Computed values

Calculations on Sc2BiAlO6 (R3, #146) with SevenNet-l3i5 (machine-learned potential) yield a cell volume per atom of 11.9 Å³ per atom.
Calculations on PdPt3Si4 (I4mm) with MACE-MPA-0 (machine-learned potential) yield a cell volume per atom of 14.3 Å³ per atom.
With PET-OMat-S (machine-learned potential), we obtain for FeMnO3 (R-3) a lowest zone-centre optic mode frequency (negative when imaginary) of -375.2 cm-1.
Calculations on TiV (Pmmn, #59) with DFT (PBEsol) yield a calculated density of 5.578 g/cm3, a ⟨dNN⟩ of 2.572 Å, a unit-cell edge length a of 2.572 Å, a unit cell dimension b of 4.502 Å, a c of 5.081 Å and a ⟨dNN⟩ (V site, 12-fold coordination) of 2.764 Å.
Calculations on Pb5Zr3Ti2O15 (R3m, #160) ((0001) in-plane biaxial strain of +2.4%) with DFT (PBE) yield a strain energy of 12.14 meV/atom and an avg. in-plane stress (+ = tension) of 5.777 GPa.
With MACE-MPA-0 (machine-learned potential), we obtain for Mn2CuNiIn8 (P422, #89) a cell volume per atom of 20.4 Å³ per atom.
Calculations on ThPd2Si2 (I4/mmm, #139) ((001) in-plane biaxial strain of +1.6%) with SevenNet-l3i5 (machine-learned potential) yield a lowest zone-centre optic mode frequency (negative when imaginary) of 72.37 cm-1.
With DFT (PBEsol), we obtain for M'-YTaO4 a shortest O–neighbor distance in the first coordination shell of 1.876 Å and a largest O–ligand distance in the first coordination shell of 1.983 Å.
With DFT (PBE), we obtain for NiCuAl2 (P4/mmm, #123) ((001) in-plane biaxial strain of -1%) a unit-cell edge length a of 2.898 Å, a c of 6.001 Å, a calculated density of 5.805 g/cm3, a ⟨dNN⟩ of 2.519 Å, a shortest Ni–neighbor distance in the first coordination shell of 2.499 Å and a largest Ni–ligand distance in the first coordination shell of 2.499 Å.
Calculations on γ-CuTi-type ZrAg with r2SCAN meta-GGA (remark: without LO-TO splitting) yield a top zone-centre optical mode of 211 cm-1.
Calculations on Mg2ZrGeO6 (Pmm2) with DFT-LDA (remark: doubtful) yield a direction-averaged hole mass mh (harmonic mean) of 1.436 m₀.
With MACE-MPA-0 (machine-learned potential), we obtain for YPdSn (F-43m, #216) a ΔHf of -0.87 eV atom⁻¹.
Calculations on CoAuAs2S2 (P2_1, #4) ((010) in-plane biaxial strain of -1.5%) with DFT (PBE) yield a largest As–ligand distance in the first coordination shell of 2.600 Å and a (010) out-of-plane strain of 1.321 %.
Calculations on a two-dimensional structure of Ge2SeTe (+2% in-plane uniaxial strain perpendicular to the shortest lattice vector, other dimensions fixed) with DFT-LDA yield an electron affinity of 3.82 eV.
With rVV10, we obtain for SbNbSe4 (P-6m2, #187) a cell volume per atom of 25.1 Å³ per atom.
With DFT (PBE), we obtain for Ba2Ru2N3F3 (Fmm2, #42) (+1.6% [100] uniaxial strain) an average strain perpendicular to the loading direction of -0.682 %.